Simulation summary

Q: What does GGA-PBEsol give for the (001) surface plane of Li3Ba2NbN4 (space group C2/c, monoclinic) (d_slab = 14.3 Å)?
A: The ionization energy is 3.12 eV.

Task: estimate the GGA-PBEsol result for the (10-10) surface plane of Na3Sr3Sb2Bi (space group P-62m, hexagonal) (d_slab = 21.3 Å).
Answer: ionization energy 2.85 eV

Task: estimate the r²SCAN+D3(BJ)-ATM result for the (100) surface of SrLaGaO4 (space group I4mm) (3.8 Å film).
Answer: ionization energy 4.77 eV

Task: estimate the TM result for the (001) surface plane of wolframite-type gallium orthoniobate (d_slab = 7.4 Å).
Answer: ionization energy 6.74 eV

Task: estimate the HSE result for the (11-20) surface plane of TlMnAsI6 (space group P312, trigonal) (d_slab = 14.6 Å).
Answer: ionization energy 6.44 eV

Task: estimate the GGA-PBEsol result for the (010) surface of Fr2Na3I5 (space group C2/m) (4.9 Å film).
Answer: ionization energy 5.33 eV

Q: What does BLYP give for the (100) surface plane of K2HgGeSe4 (space group I-42m, tetragonal) (d_slab = 7.9 Å)?
A: The ionization energy is 5.05 eV.

Task: estimate the HSE03+SOC result for the (010) surface plane of RbSr2TaO5 (space group Immm, orthorhombic) (d_slab = 12.5 Å).
Answer: ionization energy 5.59 eV

Q: What does rev-vdW-DF2 give for a 2D slab of TlAsS2 (space group P-1, triclinic) (1 ML)?
A: The ionization energy is 5.06 eV.

Task: estimate the GGA-PBEsol result for the (100) surface plane of Ga4AlAs5 (space group Imm2, orthorhombic) (d_slab = 6.0 Å).
Answer: ionization energy 5.10 eV

Q: What does r²SCAN+rVV10 give for the (010) surface plane of Pb4SnSe2Te3 (space group Cm, monoclinic) (d_slab = 6.7 Å)?
A: The ionization energy is 4.67 eV.

Q: What does GGA-PBEsol give for the (010) surface plane of ScGaN2 (space group C2/m, monoclinic) (d_slab = 7.7 Å) (remark: doubtful: the cell's symmetry or starting geometry may have kept it from a lower structure)?
A: The ionization energy is 4.12 eV.